First-principles data

r²SCAN ΔSCF on r²SCAN+rVV10 geometries predicts that a surface Zr atom (bonded to 6 O, and to N of the adsorbate; 1.5 Å below the adsorbate-free surface's top heavy atom) beside intact adsorbed HNMe2 on hydroxylated (1̄11) face of monoclinic-phase ZrO₂ bearing 4.5 bridging OH groups per square nanometer (coverage 0.75 per nm²) (remark: its lab check passed, but had no case like this; less sure for a transition metal in a compound) has a core-level Zr 3d5/2 binding-energy shift (relative to the substrate's own line) of -0.27 eV, an initial-state part of the Zr 3d5/2 shift (relative to the substrate's own line) of -0.36 eV and a final-state (screening) part of the Zr 3d5/2 shift (relative to the substrate's own line) of 0.09 eV.